compound & space group & system & functional & remark & WF [eV] \\
\hline
MnAg$_{3}$Se$_{4}$ & I$\bar{4}$2m, No. 121 & (100) facet, 14.6 Å film & HSE & doubtful: this k-mesh is coarse for a metal & 5.9 \\